DFT results

crystal; symmetry; functional; result
AlGa2PSb2; No. 119; DFT (r2SCAN); minimum optical phonon frequency ω_min at the Γ point (imaginary modes negative) -64.24 cm-1
Al2Ga2N3P; No. 35; M06-2X; theoretical band gap 3.57 eV